| Crystal | System | Theory | Remark | Thermodynamic charge transition level ε(-1/-3) referenced to the GaAs valence band maximum [eV] |
|---|---|---|---|---|
| an As vacancy near the interface of Al2O3 on Ga-terminated GaAs(001) | 4.7 Å into the GaAs from interface 1, the upper cation-terminated (001) face of GaAs against Al2O3, at a site bonded to 4 Ga | r2SCAN | one site in one model; the defect moves or rebonds away from this site; the same calculation in HSE06 missed its lab check | 0.67 |